Simulation summary

formula  symmetry  theory  remark  excess enthalpy over a mechanical mixture of R-3m Zr4Ru and R-3m Nb4Ru [meV/atom]
Zr2Nb2Ru  R3m  LDA (VWN)  doubtful: it includes the strain energy of another functional's geometry  53.04